DFT results

YScN2 (space group C2/m), (010) surface, 9.9 Å film | HSE03 | calculated band gap 1.45 eV